r2SCAN+rVV10//rev-vdW-DF2 gives an adlayer of atomic Si on Si-terminated ZrSi2(021) (axes c < a < b) (0.92 nm² cell) (remark: not checked against measurements; lies above a mixture of thinner and denser layers in rev-vdW-DF2) an average formation energy per adsorbate with respect to SiH4 and H2 gases, 4.4 adsorbates/nm² of -0.31 eV, an average formation energy per adsorbate with respect to SiH4 and H2 gases, 7.6 adsorbates/nm² of -0.26 eV, an average formation energy per adsorbate with respect to SiH4 and H2 gases, 8.7 adsorbates/nm² of -0.22 eV and an average formation energy per adsorbate with respect to SiH4 and H2 gases, 13.1 adsorbates/nm² of -0.14 eV.
r2SCAN+rVV10 predicts that a Pt atom (bonded to 3 C, and to 2 Al and 2 Ru of the surface) of intact adsorbed Pt(MeCp)Me3 on bare (110) face of RuAl (coverage 1.00 per nm²) (remark: partly dissociated, with a bond stretched by over 18%; at best metastable, as a reacted form is lower) has a vertical offset Δz from the highest non-H atom of the pre-adsorption surface of 2.0 Å.
r2SCAN+rVV10 predicts that 6-atom Ti nucleus on a Cu(100) substrate (unreacted with the surface) (remark: this method missed its lab check; a larger cell may hold a lower, longer shape; rests on an intact structure that is metastable against reacting with the surface; its magnetic state differs between methods) has an energy of the heaped or upright form less the flat-lying form of 0.48 eV.
r2SCAN+rVV10//rev-vdW-DF2 predicts that the reaction AlCpI2* → AlI2* + (Cp)* on Al/Ni-terminated NiAl(110) (remark: the same calculation in rev-vdW-DF2 missed its lab check) has an E_a from the adsorbed reactant of 0.06 eV and a transition-state level on the energy profile, with the gas-phase reactant as zero of -1.91 eV.
r2SCAN-D4//ωB97X-D3(BJ) gives the gas-phase electron-impact dissociative ionization In(NH2) + e⁻ → In⁺ + NH2 + 2e⁻ (remark: not checked against measurements) a 0 K thermochemical threshold energy of 8.84 eV.
ωB97M-V/SMD//B3LYP-D4 gives the third transition state in the aqueous cleavage of the Si-O bond of SiF3-OPO(OH)2 (a cluster model of phosphosilicate glass) by HF2⁻ (3 further explicit waters, etchant at 1 mol/L, associative path; at this point: Si-F forms and 3 H transfers) a Wiberg index of the scissile Si–O bond to the leaving group of 0.54, an IAO charge on the central Si atom of 2.00 e, an IAO-derived partial atomic charge on the O being displaced of -0.98 e and a Wiberg bond order (WBO) of the forming silicon–fluorine bond of 0.09.
RPBE gives Cu impurity at the Σ7 (21-30)[0001] symmetric tilt grain boundary in hexagonal close-packed Ru (one solute atom per 0.61 nm²) (remark: only its sign in r2SCAN was checked against measurements; the host has moments that may be an artifact) a Rice-Wang embrittlement energy per solute atom, signed negative for embrittlers and positive for cohesion enhancers, solute at its lowest-energy site on either fracture surface of -0.91 eV.
r2SCAN+rVV10 gives cerium-doped o-Hf0.25Zr0.75O2 (Pbcn), dopant content 3.12% of cation sites (stress-free, one quasi-random Zr24Hf7CeO64 cell) an effective CN of Ce of 5.9, an average bond distance of Ce to its bonded neighbors of 2.236 Å, an effective CN of Zr of 5.7, an average bond distance of Zr to its bonded neighbors of 2.096 Å, an effective CN of Hf of 5.8 and an average bond distance of Hf to its bonded neighbors of 2.084 Å.
HSE06 hybrid DFT gives an N dangling bond (backed by three Ga) with added F near the interface of Al2O3 on GaN(0001) (1.3 Å into the GaN from interface 2, the N face, (000-1), of GaN against Al2O3) (remark: one site in one model; the site was built around H, so may be tight; a lower structure may be missing; not checked against measurements) an energy required to remove the F atom to a free neutral atom at fixed defect charge 0 of 2.41 eV and a binding energy (BE) relative to gas-phase atomic F (E_F − E_VBM = 0 in GaN, positive means bound) of 2.41 eV.
r2SCAN-D4//PBE0-D3(BJ) gives the gas-phase reaction WHBr3 → WBr2 + HBr (remark: not checked against measurements; the products need a change of spin) a Δ‡H at 298 K (one step) of 314.3 kJ/mol.
HSE06 hybrid DFT gives polar orthorhombic (Pca21) Hf0.75Zr0.25O2 with La on 6.25% of the cation sites and compensating vacancies on 1.56% of the O sites (stress-free, one quasi-random Hf23Zr7La2O63 cell) (remark: not checked against measurements) an average high-frequency dielectric constant ε_∞ of 4.45.
RPBE//rev-vdW-DF2 predicts that a (110) slab of TiSi (titanium monosilicide) (space group Pnma) (outer planes as cut: Si/Ti/Ti/Si at depths of 0.0/0.4/0.9/1.3 Å, axes: 6.5 × 3.6 × 5.0 Å) (remark: not checked against measurements) has a surface energy per unit area of 1.65 J m⁻².